First-principles data

CuPdPtHf [I-4m2, no. 119] by PBEsol → lowest ω_opt(Γ) (< 0 if imaginary) 126.1 cm-1, phonon-limited basal-plane resistivity at 300 K 12.84 μΩ-cm, phonon resistivity ρph parallel to c at T = 300 K 6.468 μΩ-cm, electron-phonon interaction constant lambda 0.171, electronic mean free path at T = 300 K 15.02 nm
1T-NbTe2 [P-3m1], -1.5% uniaxial strain along [1-100] by BEEF-vdW → lowest ω_opt(Γ) (< 0 if imaginary) 103.4 cm-1